Simulation summary

hydroxylated α-Al2O3(0001), with 15.3 bridging OH per nm², C atom (bonded to 3 H and Al; C-Al 2.03 Å) of intact adsorbed Al2Me6, coverage 0.73 per nm²
functional: HSE06 ΔSCF on r²SCAN+rVV10 geometries
remark: its lab check passed, but had no case like this; partly dissociated, with a bond stretched by over 18%
C 1s core-level binding energy (CLBE, from the surface's pre-adsorption vacuum level, aligned to one measured peak): 287.99 eV

α-cristobalite SiO2(101) with 4.9 single silanols per nm², C atom (in C2H9N2Si; bonded to 3 H and N; one of 2 alike) of the adsorbed product of the step O-SiH(NMe2)2* + NH3 → O-SiH(NH2)(NMe2)* + HNMe2 (earlier: SiH(NMe2)3 binds at O-H and loses NMe2 as HNMe2), coverage 0.61 per nm²
functional: HSE06 ΔSCF on r²SCAN+rVV10 geometries
remark: its lab check passed, but had no case like this; the product may have lower forms
C 1s core-level binding energy (CLBE, from the surface's pre-adsorption vacuum level, aligned to one measured peak): 291.16 eV

pristine Mo(110), C atom (bonded to H and 2 C, and to 2 Mo of the surface; one of 2 alike) of intact adsorbed RuCp2, coverage 0.89 per nm²
functional: RPBE ΔSCF on r²SCAN+rVV10 geometries
remark: its lab check passed, but had no case like this; partly dissociated, with a bond stretched by over 18%
C 1s BE (vs. E$_{F}$, one-point calibration to experiment): 284.18 eV

chlorine-passivated Si(100)-2×1 surface with a single Cl on every dimer atom, C atom (in C4H11O3P; bonded to 2 H and 2 C; C-C 1.53 Å) of reacted BuPO3H2 (bonded to the surface, from which Cl came loose), coverage 0.42 per nm²
functional: r²SCAN ΔSCF on r²SCAN+rVV10 geometries
remark: its lab check passed, but had no case like this; other products may be lower
C 1s core-level binding energy (CLBE, from the surface's pre-adsorption vacuum level, aligned to one measured peak): 290.68 eV

bare monoclinic-phase HfO$_{2}$ (001) substrate, C atom (bonded to 3 H and N; C-N 1.46 Å; one of 2 alike) of intact adsorbed SiMe2(NMe2)2, coverage 0.95 per nm²
functional: r²SCAN ΔSCF on r²SCAN+rVV10 geometries
remark: its lab check passed, but had no case like this; the surface is metastable, as it has a lower form; a bond of the surface opens
C 1s core-level binding energy (CLBE, from the surface's pre-adsorption vacuum level, aligned to one measured peak): 291.26 eV

bare Pnma-NiSi(010) (shortest cell edge along b), C atom (bonded to H, 2 C and Ru, and to Ni of the surface) of intact adsorbed Ru(EtCp)2, coverage 0.44 per nm²
functional: RPBE ΔSCF on r²SCAN+rVV10 geometries
remark: its lab check passed, but had no case like this; the thin slab distorts; the surface is metastable, as it has a lower form; partly dissociated, with a bond stretched by over 18%
C 1s BE (vs. E$_{F}$, one-point calibration to experiment): 284.60 eV

clean InAs(110), C atom (in CH3; bonded to 3 H, and to In of the surface) of the adsorbed product of the step AlMe3 → AlMe2* + Me*, coverage 0.64 per nm²
functional: HSE06 ΔSCF on r²SCAN+rVV10 geometries
remark: its lab check passed, but had no case like this; the product may have lower forms
C 1s core-level binding energy (CLBE, from the surface's pre-adsorption vacuum level, aligned to one measured peak): 287.69 eV

bare W(110), C atom (bonded to H, O and 2 C) of intact adsorbed AlMe2(OiPr), coverage 0.88 per nm²
functional: RPBE ΔSCF on r²SCAN+rVV10 geometries
remark: its lab check passed, but had no case like this; at best metastable, as a reacted form is lower
C 1s BE (vs. E$_{F}$, one-point calibration to experiment): 286.20 eV